Simulation summary

LDA gives WNi (P4/mmm) a lowest q = 0 optical phonon frequency ν_opt (minus sign if imaginary) of 177.1 cm^-1.